Relaxed structures from a DFT study of these cases:
- rutile TiO2 with 2 In for Ti and 1 O vacancy in 24 formula units; lowest arrangement found, stress-free
- anatase TiO2 with 2 In for Ti and 1 O vacancy in 24 formula units; lowest arrangement found, stress-free

They can include metastable forms, forms that only their symmetry keeps from distorting, and reference structures, such as a clean host or a free molecule. Many lattices were held, and may come from another functional. Learned potentials proposed many of the starting structures, and made any amorphous part.

A crystal, started in the anatase structure (In2Ti22O47), relaxed in PBEsol with the lattice free:
{"group": "Pm", "cell": {"a": 7.548, "b": 11.318, "c": 9.768, "beta": 90.13}, "sites": [["In", "1b", 0.2613, 0.5, 0.248], ["In", "1b", 0.9848, 0.5, 0.9929], ["O", "1a", 0.0006, 0, 0.9557], ["O", "1a", 0.2495, 0, 0.2967], ["O", "1a", 0.2508, 0, 0.7058], ["O", "1a", 0.4929, 0, 0.9576], ["O", "1a", 0.4994, 0, 0.5476], ["O", "1a", 0.7489, 0, 0.7087], ["O", "1a", 0.7519, 0, 0.2983], ["O", "1a", 0.9988, 0, 0.5475], ["O", "1b", 0.2525, 0.5, 0.4706], ["O", "1b", 0.2546, 0.5, 0.0302], ["O", "1b", 0.5045, 0.5, 0.7864], ["O", "1b", 0.5593, 0.5, 0.1657], ["O", "1b", 0.7453, 0.5, 0.4697], ["O", "1b", 0.9726, 0.5, 0.2036], ["O", "1b", 0.9923, 0.5, 0.7761], ["O", "2c", 0.0076, 0.1646, 0.7935], ["O", "2c", 0.2463, 0.165, 0.4583], ["O", "2c", 0.2493, 0.1734, 0.0457], ["O", "2c", 0.2509, 0.3319, 0.709], ["O", "2c", 0.2613, 0.3261, 0.3021], ["O", "2c", 0.496, 0.1653, 0.7974], ["O", "2c", 0.4995, 0.3274, 0.5467], ["O", "2c", 0.4998, 0.1633, 0.2058], ["O", "2c", 0.5188, 0.3339, 0.9529], ["O", "2c", 0.7449, 0.3299, 0.3031], ["O", "2c", 0.7477, 0.1591, 0.0484], ["O", "2c", 0.7485, 0.3246, 0.7055], ["O", "2c", 0.7493, 0.1636, 0.459], ["O", "2c", 0.9701, 0.3245, 0.948], ["O", "2c", 0.9988, 0.3294, 0.5442], ["O", "2c", 0.999, 0.1679, 0.2058], ["Ti", "1a", 0.0012, 0, 0.7502], ["Ti", "1a", 0.249, 0, 0.5022], ["Ti", "1a", 0.4974, 0, 0.7508], ["Ti", "1a", 0.7496, 0, 0.5062], ["Ti", "1b", 0.4784, 0.5, 0.983], ["Ti", "1b", 0.7552, 0.5, 0.2793], ["Ti", "2c", 0.0001, 0.33, 0.7448], ["Ti", "2c", 0.2492, 0.1655, 0.2518], ["Ti", "2c", 0.25, 0.3322, 0.5052], ["Ti", "2c", 0.4997, 0.1655, 0.0026], ["Ti", "2c", 0.5024, 0.329, 0.7494], ["Ti", "2c", 0.7473, 0.3255, 0.5044], ["Ti", "2c", 0.7492, 0.1642, 0.2508], ["Ti", "2c", 0.9983, 0.1653, 0.0009]]}

A crystal, started in the anatase structure (In2Ti22O47), relaxed in r2SCAN+rVV10 with the lattice free:
{"group": "Pm", "cell": {"a": 7.549, "b": 11.34, "c": 9.737, "beta": 90.15}, "sites": [["In", "1b", 0.261, 0.5, 0.2476], ["In", "1b", 0.9836, 0.5, 0.9929], ["O", "1a", 0.0027, 0, 0.9565], ["O", "1a", 0.2489, 0, 0.2959], ["O", "1a", 0.251, 0, 0.7063], ["O", "1a", 0.4914, 0, 0.9583], ["O", "1a", 0.4996, 0, 0.547], ["O", "1a", 0.7491, 0, 0.7094], ["O", "1a", 0.7522, 0, 0.2978], ["O", "1a", 0.999, 0, 0.547], ["O", "1b", 0.2529, 0.5, 0.4708], ["O", "1b", 0.2537, 0.5, 0.0287], ["O", "1b", 0.5052, 0.5, 0.7857], ["O", "1b", 0.5558, 0.5, 0.1675], ["O", "1b", 0.7452, 0.5, 0.4701], ["O", "1b", 0.9724, 0.5, 0.204], ["O", "1b", 0.9914, 0.5, 0.7756], ["O", "2c", 0.0074, 0.1645, 0.793], ["O", "2c", 0.2468, 0.1649, 0.4589], ["O", "2c", 0.2494, 0.1745, 0.045], ["O", "2c", 0.2509, 0.3322, 0.7098], ["O", "2c", 0.2605, 0.3265, 0.3012], ["O", "2c", 0.4961, 0.1653, 0.797], ["O", "2c", 0.4995, 0.3274, 0.5462], ["O", "2c", 0.4998, 0.1633, 0.2064], ["O", "2c", 0.52, 0.3343, 0.9536], ["O", "2c", 0.7447, 0.33, 0.3024], ["O", "2c", 0.7478, 0.1584, 0.0477], ["O", "2c", 0.7488, 0.3243, 0.7058], ["O", "2c", 0.7494, 0.1636, 0.4594], ["O", "2c", 0.9701, 0.3249, 0.949], ["O", "2c", 0.9991, 0.1681, 0.2064], ["O", "2c", 0.9991, 0.3294, 0.5437], ["Ti", "1a", 0.0017, 0, 0.7506], ["Ti", "1a", 0.2491, 0, 0.5019], ["Ti", "1a", 0.4976, 0, 0.7511], ["Ti", "1a", 0.7497, 0, 0.506], ["Ti", "1b", 0.4779, 0.5, 0.983], ["Ti", "1b", 0.7544, 0.5, 0.2794], ["Ti", "2c", 0.0003, 0.3302, 0.7454], ["Ti", "2c", 0.2493, 0.1657, 0.2523], ["Ti", "2c", 0.2501, 0.3325, 0.5045], ["Ti", "2c", 0.4994, 0.1655, 0.0025], ["Ti", "2c", 0.5026, 0.3291, 0.7493], ["Ti", "2c", 0.7477, 0.3253, 0.5042], ["Ti", "2c", 0.7494, 0.1641, 0.2507], ["Ti", "2c", 0.9985, 0.1655, 0.0006]]}

A crystal, started in the anatase structure (In2Ti22O47), relaxed in LDA with the lattice free:
{"group": "Pm", "cell": {"a": 7.484, "b": 11.232, "c": 9.68, "beta": 90.16}, "sites": [["In", "1b", 0.2631, 0.5, 0.247], ["In", "1b", 0.9829, 0.5, 0.9936], ["O", "1a", 0.0007, 0, 0.9561], ["O", "1a", 0.2497, 0, 0.2963], ["O", "1a", 0.2509, 0, 0.706], ["O", "1a", 0.4923, 0, 0.9578], ["O", "1a", 0.4994, 0, 0.5472], ["O", "1a", 0.7491, 0, 0.7093], ["O", "1a", 0.7521, 0, 0.2983], ["O", "1a", 0.9988, 0, 0.5473], ["O", "1b", 0.2525, 0.5, 0.4705], ["O", "1b", 0.2535, 0.5, 0.0283], ["O", "1b", 0.505, 0.5, 0.7857], ["O", "1b", 0.5569, 0.5, 0.167], ["O", "1b", 0.7454, 0.5, 0.4705], ["O", "1b", 0.9741, 0.5, 0.2048], ["O", "1b", 0.9923, 0.5, 0.776], ["O", "2c", 0.0086, 0.1648, 0.7936], ["O", "2c", 0.2459, 0.1651, 0.4584], ["O", "2c", 0.2492, 0.1741, 0.0454], ["O", "2c", 0.2511, 0.3322, 0.7094], ["O", "2c", 0.2621, 0.3264, 0.3017], ["O", "2c", 0.4956, 0.1654, 0.7972], ["O", "2c", 0.4995, 0.3274, 0.5464], ["O", "2c", 0.4999, 0.1632, 0.2061], ["O", "2c", 0.5203, 0.3341, 0.9534], ["O", "2c", 0.7446, 0.3301, 0.3024], ["O", "2c", 0.7477, 0.1584, 0.048], ["O", "2c", 0.7487, 0.3243, 0.7057], ["O", "2c", 0.7494, 0.1637, 0.459], ["O", "2c", 0.9678, 0.3248, 0.9483], ["O", "2c", 0.9988, 0.3296, 0.5439], ["O", "2c", 0.999, 0.1681, 0.2061], ["Ti", "1a", 0.0014, 0, 0.7506], ["Ti", "1a", 0.249, 0, 0.5021], ["Ti", "1a", 0.4977, 0, 0.7512], ["Ti", "1a", 0.7495, 0, 0.5059], ["Ti", "1b", 0.4786, 0.5, 0.9828], ["Ti", "1b", 0.7552, 0.5, 0.2796], ["Ti", "2c", 0.0003, 0.3302, 0.7451], ["Ti", "2c", 0.2493, 0.1656, 0.2518], ["Ti", "2c", 0.2499, 0.3324, 0.5048], ["Ti", "2c", 0.4997, 0.1657, 0.0025], ["Ti", "2c", 0.5023, 0.3291, 0.7493], ["Ti", "2c", 0.7475, 0.3257, 0.5044], ["Ti", "2c", 0.7491, 0.1643, 0.2509], ["Ti", "2c", 0.9982, 0.1654, 0.0009]]}
